First-principles data

When triclinic Bi3Sb2I5F10 (P-1, #2) is calculated with r²SCAN+D4, the bulk modulus B0 is 16 GPa.
We ran r2SCAN meta-GGA on tetragonal Zn2Tc5W7Si22 (P4/mmm, #123) and found that its bulk modulus B0 is 228 GPa.
When Cs2LiAlAs2 (Ibam) is calculated with r2SCAN meta-GGA, the bulk modulus B0 is 19 GPa.
When Li3Ca2PN4 (P21) is calculated with r2SCAN meta-GGA, the bulk modulus B0 is 83 GPa.